Computed values

crystal, case, theory, result
gaseous Mn(OH)(hfac)⁺, "quintet, cation of: (hexafluoroacetylacetonato)(hydroxo)manganese", ωB97X-D3(BJ), Hirshfeld charge of the manganese atom 0.84 e; net Hirshfeld charge of the hydroxide ligand -0.03 e; Hirshfeld charge on the hexafluoroacetylacetonate (hfac) ligand 0.19 e; net Hirshfeld spin population at the Mn site 3.79; OH ligand Hirshfeld spin population 0.09; hfac Hirshfeld spin 0.12
gaseous MnCp(CO)(SMe2), name: carbonyl(cyclopentadienyl)(dimethyl sulfide)manganese, ωB97X-D3(BJ), Hirshfeld charge of the manganese atom 0.03 e; net Hirshfeld charge on the C₅H₅ ligand -0.09 e; Hirshfeld fragment charge of CO -0.19 e; summed Hirshfeld atomic charges of the dimethyl sulfide ligand 0.25 e; net Hirshfeld spin population at the Mn site 2.02; Hirshfeld spin population on the Cp ligand 0.07
gaseous Mn(SiH3)(CO)4⁻, "doublet, anion of: tetracarbonyl(silyl)manganese", ωB97X-D3(BJ), Hirshfeld charge of the manganese atom -0.15 e; q_Hirshfeld(SiH3) -0.23 e; least positive net Hirshfeld charge on one coordinated CO -0.16 e; highest sum of the C and O Hirshfeld charges within one carbonyl ligand -0.15 e; net Hirshfeld spin population at the Mn site 0.58; Hirshfeld ρ_spin(SiH₃) 0.04